We ran r²SCAN on PdUS2 (P21/c) and found that its bulk modulus is 84 GPa.
When BiNb3S6 (P6322) is calculated with r²SCAN, the bulk modulus is 79 GPa.
When AgGe2SbTe4 (R3m) is calculated with r2SCAN+rVV10, the bulk modulus is 47 GPa.
We ran r2SCAN+rVV10 on CaPb3Te4 (Pm-3m) and found that its bulk modulus is 44 GPa.
When GdTiMoO6 (Pna21) is calculated with r2SCAN+U, the bulk modulus is 180 GPa.
When Ni6CrO8 (Fm-3m) is calculated with r2SCAN+U, the bulk modulus is 183 GPa.
We ran r²SCAN on Zn6Sn3P8 (P-4m2) and found that its bulk modulus is 75 GPa.
When Mg11N (P-3m1) is calculated with r²SCAN, the bulk modulus is 45 GPa.
When AgCd2InSb4 (Pc) is calculated with r²SCAN, the bulk modulus is 47 GPa.
We ran r²SCAN on ScCoB4 (Cmmm) and found that its bulk modulus is 235 GPa.
When MgIn4P4Te (R3m) is calculated with r2SCAN+rVV10, the bulk modulus is 63 GPa.
When Ta16B15 (Cmm2) is calculated with r²SCAN, the bulk modulus is 291 GPa.
We ran r²SCAN on Nb5ReNi2B6 (Amm2) and found that its bulk modulus is 284 GPa.
We ran r²SCAN on GaAlTe3 (Cmc21) and found that its bulk modulus is 26 GPa.
When Lu2MgO4 (Fd-3m) is calculated with r²SCAN, the bulk modulus is 136 GPa.
We ran r²SCAN on La2IrSi (Amm2) and found that its bulk modulus is 77 GPa.
We ran r2SCAN+rVV10 on FeRhO2(OH)2 (R3m) and found that its bulk modulus is 127 GPa.
We ran GGA-PBEsol on Hf2ZrTcO (P4/mmm) and found that its bulk modulus is 189 GPa.
When CuBS2 (Cc) is calculated with r²SCAN, the bulk modulus is 72 GPa.
We ran r²SCAN on SrMo2O7 (P21/c) and found that its bulk modulus is 25 GPa.
When HoScMg (Pnma) is calculated with GGA-PBEsol, the bulk modulus is 48 GPa.
When SrPt (P63/mmc) is calculated with r2SCAN+rVV10, the bulk modulus is 65 GPa.
We ran r²SCAN on CuAu-type InGaAs2 and found that its bulk modulus is 64 GPa.
When Sc3Rh4Al (P4/mmm) is calculated with r²SCAN, the bulk modulus is 164 GPa.